DFT results

Q: What does DFT-PBEsol give for orthorhombic Si<sub>2</sub>GeN<sub>4</sub> (Imma) (remark: doubtful)?
A: The energy relative to the composition-weighted average of Ge<sub>3</sub>N<sub>4</sub> and Si<sub>3</sub>N<sub>4</sub> in their Fd-3m forms is 62.77 meV/atom.